Crystal, Case, Method, Highest single-atom vibrational wavenumber with all other atoms frozen [cm^-1], Einstein wavenumber along the intermediate principal axis (all other atoms fixed) [cm^-1], Lowest vibrational wavenumber from the single-atom partial Hessian (all other atoms frozen) [cm^-1]
4H-silicon carbide, "Ti_Si-C_i, 4H polytype, charge 0, Cs symmetry, atom: the defect's C, with 1 C, 1 Si and 1 Ti as neighbours", r2SCAN, 1255, 694, 446